DFT results

FeO in Fm-3m (temperature: 300) was studied in PET-OMat, anharmonic (SCPH), static frequency at 300 K, on a structure that the potential relaxed and DFT didn't, where its static frequency of the lowest optical mode at Γ at 300 K by SCPH in a learned potential equals 280 cm⁻¹.